monoclinic Ag2ZnSiS2TeSe (Cm, No. 8); DFT-LDA; highest Γ-point phonon frequency of the simulation cell: 451.6 cm^-1
hexagonal ScAuO2 (P6_3/mmc, No. 194); r2SCAN meta-GGA; V/N: 14 Å³ per atom
tetragonal Na2SCl4IBr (I4, No. 79); r2SCAN meta-GGA; lowest optical-branch frequency at the BZ center (negative for an imaginary mode): 29.73 cm^-1; relative permittivity ε_r (electronic contribution, averaged over directions): 4.142; directionally averaged long-wavelength refractive index: 2.035; birefringence Δn (n_e − n_o): 0.460
monoclinic Sn3SSe2 (C2/m, No. 12); DFT (PBEsol); unit-cell edge length a: 7.204 Å; lattice parameter b: 12.47 Å; unit cell dimension c: 4.153 Å; density: 5.949 g/cm³; mean nearest-neighbour distance: 2.912 Å; average distance from Sn to its 6 nearest neighbors: 2.941 Å
trigonal HfPtSe3Te (P3m1, No. 156); HSEsol; calculated direct band gap: 1.230 eV
BeS (P4/nmm); HSE06+D3(BJ); calculated bandgap: 4.2 eV [lab value: BeS (F-43m): band gap = 5.5 eV]
tetragonal MnCo3Ga4 (P4/mmm, No. 123); HSE06 hybrid DFT (remark: doubtful); arithmetic mean of the Voigt and Reuss shear moduli: 58.41 GPa; aggregate Young's modulus Y (VRH): 145.9 GPa; second-order elastic constant C11: 162.1 GPa; second-order elastic constant C12: 69.90 GPa; second-order elastic constant C13: 67.14 GPa; second-order elastic constant C33: 142.0 GPa
orthorhombic PbSi3CGe3 (Pmm2, No. 25), ε_biax = +3.6% in the (100) plane, all other strains zero; r2SCAN meta-GGA; density of states within about 0.2 eV of the Fermi energy: 0.023 states/eV per atom; elastic strain energy: 31.64 meV per atom; average of the two in-plane principal stresses (tension taken as positive): 6.323 GPa